First-principles data

At the r²SCAN level, BaIr₂Si₂ (space group Fddd) shows an electrons per atom (filled shells, Ba 5p) of 6.0, a band centre from the Fermi level (filled shells, Ba 5p) of -13.67 eV, an electrons per atom (filled shells, Ir 5d) of 8.2, a band centre from the Fermi level (filled shells, Ir 5d) of -3.80 eV, an electrons per atom (filled shells, Si 3p) of 2.9 and a band centre from the Fermi level (filled shells, Si 3p) of -4.24 eV. At the r²SCAN level, K2CdGe2O6 (space group C2221) shows an electrons per atom (filled shells, Ge 4p) of 1.0, a band centre from the valence band top (filled shells, Ge 4p) of -3.66 eV, an electrons per atom (filled shells, O 2p) of 5.1 and a band centre from the valence band top (filled shells, O 2p) of -1.91 eV. At the r2SCAN+U+rVV10 level, AgFeBrCl₃ (space group P1) shows an electrons per atom (filled shells, Ag 4d) of 9.9, a band centre from the valence band top (filled shells, Ag 4d) of -1.63 eV, an electrons per atom (filled shells, Fe 3d) of 5.9, a band centre from the valence band top (filled shells, Fe 3d) of -5.75 eV, an electrons per atom (filled shells, Br 4p) of 5.5 and a band centre from the valence band top (filled shells, Br 4p) of -1.76 eV. At the r²SCAN level, HfGe₂ (space group Fddd) shows an electrons per atom (filled shells, Hf 5d) of 3.2, a band centre from the Fermi level (filled shells, Hf 5d) of -2.55 eV, an electrons per atom (filled shells, Ge 4s) of 1.4, a band centre from the Fermi level (filled shells, Ge 4s) of -8.47 eV, an electrons per atom (filled shells, Ge 4p) of 2.7 and a band centre from the Fermi level (filled shells, Ge 4p) of -3.45 eV. At the r²SCAN level, Sc₆Si₂AsSe₃ (space group C2/m) shows an electrons per atom (filled shells, As 4p) of 4.1, a band centre from the Fermi level (filled shells, As 4p) of -3.20 eV, an electrons per atom (filled shells, Se 4p) of 4.8 and a band centre from the Fermi level (filled shells, Se 4p) of -4.49 eV. According to r²SCAN, La8Al (space group I4/mmm) has an electrons per atom (filled shells, La 5d) of 2.3, a band centre from the Fermi level (filled shells, La 5d) of -0.97 eV, an electrons per atom (filled shells, La 4f) of 0.1, a band centre from the Fermi level (filled shells, La 4f) of -0.61 eV, an electrons per atom (filled shells, Al 3p) of 1.9 and a band centre from the Fermi level (filled shells, Al 3p) of -1.38 eV. At the r2SCAN+rVV10 level, RaGdCl₅ (space group C2/c) shows an electrons per atom (filled shells, Gd 5d) of 1.6, an electrons per atom (filled shells, Gd 4f) of 7.1, a band centre from the valence band top (filled shells, Gd 4f) of -3.73 eV, an electrons per atom (filled shells, Cl 3p) of 5.6 and a band centre from the valence band top (filled shells, Cl 3p) of -1.70 eV. According to r²SCAN, CaMnGe₃ (space group P6₃/mmc) has an electrons per atom (filled shells, Mn 3d) of 5.8, a band centre from the Fermi level (filled shells, Mn 3d) of -2.59 eV, an electrons per atom (filled shells, Ge 4s) of 1.5, a band centre from the Fermi level (filled shells, Ge 4s) of -8.79 eV, an electrons per atom (filled shells, Ge 4p) of 3.1 and a band centre from the Fermi level (filled shells, Ge 4p) of -3.23 eV. According to r²SCAN, La₃Pt₈Zn (space group R3m) has an electrons per atom (filled shells, Zn 3d) of 10 and a band centre from the Fermi level (filled shells, Zn 3d) of -7.47 eV. At the r²SCAN level, Ba₂Pd₃As₃ (space group Immm) shows an electrons per atom (filled shells, Ba 5p) of 6.0, a band centre from the Fermi level (filled shells, Ba 5p) of -13.27 eV, an electrons per atom (filled shells, Pd 4d) of 9.4, a band centre from the Fermi level (filled shells, Pd 4d) of -2.85 eV, an electrons per atom (filled shells, As 4s) of 1.7 and a band centre from the Fermi level (filled shells, As 4s) of -10.99 eV. At the r²SCAN level, WCoPt₂ (space group I4/mmm) shows an electrons per atom (filled shells, W 5d) of 5.0, a band centre from the Fermi level (filled shells, W 5d) of -3.61 eV, an electrons per atom (filled shells, Co 3d) of 7.7, a band centre from the Fermi level (filled shells, Co 3d) of -2.61 eV, an electrons per atom (filled shells, Pt 5d) of 8.8 and a band centre from the Fermi level (filled shells, Pt 5d) of -4.70 eV. At the r²SCAN level, Sr2Pd4In3Sb (space group P-4m2) shows an electrons per atom (filled shells, Pd 4d) of 9.4, a band centre from the Fermi level (filled shells, Pd 4d) of -3.09 eV, an electrons per atom (filled shells, In 5s) of 1.4, a band centre from the Fermi level (filled shells, In 5s) of -5.67 eV, an electrons per atom (filled shells, In 5p) of 2.2 and a band centre from the Fermi level (filled shells, In 5p) of -2.49 eV. At the r²SCAN level, PrAg₂In (space group Fm-3m) shows an electrons per atom (filled shells, In 5p) of 2.5 and a band centre from the Fermi level (filled shells, In 5p) of -2.03 eV. At the r2SCAN+rVV10 level, AgAuI2Cl2 (space group C2/c) shows an electrons per atom (filled shells, Cl 3p) of 5.4 and a band centre from the valence band top (filled shells, Cl 3p) of -2.83 eV. At the r2SCAN+U level, NiAl₂GeO₆ (space group R3) shows an electrons per atom (filled shells, Ni 3d) of 8.2, a band centre from the valence band top (filled shells, Ni 3d) of -2.23 eV, an electrons per atom (filled shells, Al 3p) of 0.7, a band centre from the valence band top (filled shells, Al 3p) of -4.47 eV, an electrons per atom (filled shells, Ge 4s) of 0.6 and a band centre from the valence band top (filled shells, Ge 4s) of -7.97 eV. According to r²SCAN, LaTaSi₃ (space group P6₃/mmc) has an electrons per atom (filled shells, Si 3p) of 2.8 and a band centre from the Fermi level (filled shells, Si 3p) of -3.35 eV. According to r²SCAN, Ba₆IrAg₂Au (space group P2₁/c) has an electrons per atom (filled shells, Au 5d) of 9.9 and a band centre from the Fermi level (filled shells, Au 5d) of -4.75 eV. According to r2SCAN+U, SrLaMnTiO₆ (space group P2/c) has an electrons per atom (filled shells, Ti 3d) of 1.9, a band centre from the Fermi level (filled shells, Ti 3d) of -5.22 eV, an electrons per atom (filled shells, O 2p) of 5.0 and a band centre from the Fermi level (filled shells, O 2p) of -4.19 eV. According to r²SCAN, NbMn3B2 (space group P6/mmm) has an electrons per atom (filled shells, Nb 4d) of 4.1, a band centre from the Fermi level (filled shells, Nb 4d) of -2.51 eV, an electrons per atom (filled shells, Mn 3d) of 5.8, a band centre from the Fermi level (filled shells, Mn 3d) of -2.53 eV, an electrons per atom (filled shells, B 2p) of 2.7 and a band centre from the Fermi level (filled shells, B 2p) of -3.96 eV. At the r2SCAN+rVV10 level, AsS₂ (space group C2) shows an electrons per atom (filled shells, As 4s) of 1.8, a band centre from the valence band top (filled shells, As 4s) of -10.19 eV, an electrons per atom (filled shells, As 4p) of 2.7, an electrons per atom (filled shells, S 3p) of 4.3 and a band centre from the valence band top (filled shells, S 3p) of -3.10 eV. At the r²SCAN level, Mn₃Ru (space group Cmcm) shows an electrons per atom (filled shells, Mn 3d) of 5.6, a band centre from the Fermi level (filled shells, Mn 3d) of -3.13 eV, an electrons per atom (filled shells, Ru 4d) of 7.6 and a band centre from the Fermi level (filled shells, Ru 4d) of -2.36 eV. According to r²SCAN, Sc₅Ni₄Ge₆ (space group Immm) has an electrons per atom (filled shells, Sc 3d) of 1.9, a band centre from the Fermi level (filled shells, Sc 3d) of -2.20 eV, an electrons per atom (filled shells, Ni 3d) of 8.9, a band centre from the Fermi level (filled shells, Ni 3d) of -2.15 eV, an electrons per atom (filled shells, Ge 4s) of 1.4 and a band centre from the Fermi level (filled shells, Ge 4s) of -9.33 eV. According to r2SCAN+rVV10, C₁₃H₁₆N₄O₇ (space group P-1) has an electrons per atom (filled shells, C 2p) of 2.5, a band centre from the valence band top (filled shells, C 2p) of -5.36 eV, an electrons per atom (filled shells, H 1s) of 0.6, a band centre from the valence band top (filled shells, H 1s) of -6.08 eV, an electrons per atom (filled shells, O 2p) of 4.6 and a band centre from the valence band top (filled shells, O 2p) of -3.72 eV. At the r²SCAN level, Hf₂Zn₂Sn (space group Cmmm) shows an electrons per atom (filled shells, Sn 5p) of 3.1 and a band centre from the Fermi level (filled shells, Sn 5p) of -3.77 eV. According to r²SCAN, Ge₅TeSe₄ (space group C2/m) has an electrons per atom (filled shells, Ge 4s) of 1.9, a band centre from the valence band top (filled shells, Ge 4s) of -7.72 eV, an electrons per atom (filled shells, Ge 4p) of 2.0, an electrons per atom (filled shells, Te 5s) of 1.7, a band centre from the valence band top (filled shells, Te 5s) of -11.95 eV and an electrons per atom (filled shells, Te 5p) of 4.1. According to r²SCAN, Sc₄Ga₂Al₅ (space group P2/m) has an electrons per atom (filled shells, Al 3p) of 2.3 and a band centre from the Fermi level (filled shells, Al 3p) of -2.75 eV. According to r2SCAN+rVV10, YInS₃ (space group Ama2) has an electrons per atom (filled shells, Y 4d) of 1.7, an electrons per atom (filled shells, In 5s) of 0.9, a band centre from the valence band top (filled shells, In 5s) of -6.03 eV, an electrons per atom (filled shells, In 5p) of 1.5, an electrons per atom (filled shells, S 3p) of 4.7 and a band centre from the valence band top (filled shells, S 3p) of -1.77 eV. According to r2SCAN+U, BaTm₂NiO₅ (space group Pnma) has an electrons per atom (filled shells, Ba 5p) of 5.8, a band centre from the valence band top (filled shells, Ba 5p) of -11.31 eV, an electrons per atom (filled shells, Tm 5d) of 1.3, a band centre from the valence band top (filled shells, Tm 5d) of -3.14 eV, an electrons per atom (filled shells, Ni 3d) of 8.2 and a band centre from the valence band top (filled shells, Ni 3d) of -3.14 eV. According to r²SCAN, ScMgAg (space group I4mm) has an electrons per atom (filled shells, Sc 3d) of 2.0, a band centre from the Fermi level (filled shells, Sc 3d) of -1.29 eV, an electrons per atom (filled shells, Ag 4d) of 9.8 and a band centre from the Fermi level (filled shells, Ag 4d) of -5.35 eV. According to r2SCAN+rVV10, Tl₂BaNb₂O₇ (space group C2/m) has an electrons per atom (filled shells, Tl 6s) of 1.8, a band centre from the valence band top (filled shells, Tl 6s) of -3.19 eV, an electrons per atom (filled shells, Tl 6p) of 0.6, a band centre from the valence band top (filled shells, Tl 6p) of -3.41 eV, an electrons per atom (filled shells, Ba 5p) of 5.9 and a band centre from the valence band top (filled shells, Ba 5p) of -10.54 eV. At the r²SCAN level, La₆Ag₃N (space group P2₁/c) shows an electrons per atom (filled shells, N 2p) of 3.9 and a band centre from the Fermi level (filled shells, N 2p) of -3.33 eV. At the r2SCAN+rVV10 level, Na2PmYTe4 (space group P2/m) shows an electrons per atom (filled shells, Pm 5d) of 1.9, an electrons per atom (filled shells, Y 4d) of 1.8, an electrons per atom (filled shells, Te 5s) of 1.7, a band centre from the valence band top (filled shells, Te 5s) of -10.21 eV, an electrons per atom (filled shells, Te 5p) of 4.8 and a band centre from the valence band top (filled shells, Te 5p) of -1.77 eV.